According to the Bethe-Salpeter equation (on r2SCAN's bands), BeSiO3 in Ibam (gap: HSE06) has a BSE binding energy of the lowest singlet exciton of 0.999 eV, a splitting between the lowest singlet and the lowest bright exciton of 505 meV, a splitting between the lowest singlet and the first non-dark singlet of 505 meV, a total oscillator strength of the lowest bright exciton of 0.39 per nm³, an oscillator strength of the first bright exciton along its strongest polarization direction of 1.2 per nm³ and a singlet–triplet exchange splitting of the lowest exciton of 193.5 meV. At the r2SCAN, from the Fermi surface level, orthorhombic Al7Ag5Ca in Imm2 shows a mean plasma energy ħω_p of 4.79 eV. According to r2SCAN+U, monoclinic V2Si4O13 in C2 (element: O) has an E_f(V_O) at the surface of 6.00 eV. According to r2SCAN, monoclinic Au3Mg4Na3Sb2O12 in C2/m has a theoretical density of 6.90 g/cm³ and a cohesive energy of 4.37 eV per atom. According to r2SCAN+rVV10, the (20-21) surface of RbScTe2 in P63/mmc has a specific surface energy of 0.5 J m-2. At the r2SCAN level, orthorhombic SnZnP2 in Pmc21 shows a shear modulus of 43 GPa and a Young modulus of 108 GPa. According to r2SCAN+U, tetragonal Mn4Li3O8 in P43212 has a shear modulus of 63 GPa and a Young modulus of 159 GPa. At the r2SCAN level, rhombohedral Cu2Pb6S7 in R-3 shows a total magnetic moment per atom of 0.0 Bohr magnetons per atom. According to r2SCAN, the (001) face of monoclinic GaCoLa in C2/m has a work function of 2.5 eV. At the DD-r2SCANH with spin-orbit coupling level, MgZn(NH2)2F2 in P21 shows a DD-r2SCANH minimum direct gap minus fundamental gap of 0.00 eV. At the the study of a defect (r2SCAN, against HSE06's band edges) level, Ca on Y's site in Y2O2Se in P-3m1 shows a defect formation energy for a midgap Fermi level, minimized over the allowed atomic chemical potentials of -0.24 eV. According to r2SCAN+rVV10, ZnInGaSnAs2P2 in P-421m has a theoretical density of 5.06 g/cm³, an energy relative to the most stable decomposition products of 26 meV per atom and a cohesive energy of 3.32 eV per atom. According to r2SCAN, tetragonal SnMg7ScCa in P4/nmm has a site magnetic moment (max.) of 0.49 μ_B, a saturation magnetic polarisation Js of 0.05 T, an absolute spin polarisation at the Fermi level of 7 % and an energy change from FM to the most stable non-FM ordering of 32 meV per magnetic atom. According to r2SCAN, Co3Pt in P2/c has a theoretical density of 12.78 g/cm³, an energy relative to the most stable decomposition products of 95 meV per atom, a cohesive energy of 4.99 eV per atom and a DOS at the Fermi level of 0.76 per eV per atom. At the HSE06 level, orthorhombic In3CaGeN5 in C2221 shows a calculated bandgap energy of 1.5 eV. According to r2SCAN+U, rhombohedral CaFeGeSb2P6O24 in R3 (remark: the magnetic order is undecided) has a site magnetic moment (max.) of 3.43 μ_B, a saturation magnetic polarisation Js of 0.11 T and an energy change from FM to the most stable non-FM ordering of 0.0 meV per magnetic atom. According to r2SCAN, the (22-43) face of rhombohedral GaFe8 in R-3 has a work function of 3.8 eV. At the r2SCAN level, Gd2Zr2O7 in Ama2 (remark: the magnetic order is undecided) shows a site magnetic moment (max.) of 6.88 μ_B, a saturation magnetic polarisation Js of 0.00 T and an energy change from FM to the most stable non-FM ordering of -2 meV per magnetic atom. At the HSE06 level, orthorhombic AlZn2SiPSe4 in C2221 shows a calculated bandgap energy of 2.7 eV. At the r2SCAN level, IrGe2 in Fm-3m shows a shear modulus of 25 GPa and a Young modulus of 72 GPa. At the r2SCAN level, cubic TaTlF6 in Ia-3 shows a formation enthalpy of -3.2 eV per atom. According to HSE06+D3, orthorhombic BiMg2CsTe in Pnma has a total magnetic moment per atom of 0.0 Bohr magnetons per atom. At the PBEsol level, orthorhombic Y4Ca5Ge10 in Cmmm shows a total magnetic moment per atom of 0.0 Bohr magnetons per atom. According to r2SCAN, tetragonal CuNdGe in I41md has a bulk modulus B of 91 GPa. At the r2SCAN level, tetragonal SnLa in I41/amd shows a formation enthalpy of -0.9 eV per atom. At the r2SCAN+U level, rhombohedral NiMgO2 in R-3m shows a formation enthalpy of -2.1 eV per atom. According to the study of a defect in HSE06 (with r2SCAN+rVV10's lattice and size correction), a H interstitial defect in rhombohedral WAl2N4 in R-3 has an interstitial H donor level below the CBM (HSE06) of 0.78 eV, a HSE06 defect acceptor level above the VBM of 3.29 eV, an ionisation energy of the defect's deepest level with respect to the nearer band edge (HSE06) of 0.78 eV and a HSE06 ΔE_form(H_i, q = +1) at the top of the valence band with the chemical potential taken from H2 gas of -1.29 eV. At the r2SCAN+U level, orthorhombic Mn3NiGe4O16 in Immm shows a total magnetic moment per atom of 0.0 Bohr magnetons per atom. At the HSE06 level, CaB2C2 in I4/mcm shows a calculated smallest direct band-gap energy Eg,dir of 1.65 eV, a theoretical density of 2.70 g/cm³ and an energy relative to the most stable decomposition products of -61 meV per atom. At the HSE06 level, triclinic TiCu16Y7O32 in P1 shows a formation enthalpy of -1.7 eV per atom. According to RPBE, orthorhombic CoNbSi in Pnma (slab: large) (remark: −1.99 eV on another face) has an O adsorption energy (RPBE) of -1.11 eV. According to r2SCAN, the (21-31) face of rhombohedral ZnLi2F4 in R-3 has a specific surface energy of 0.4 J m-2.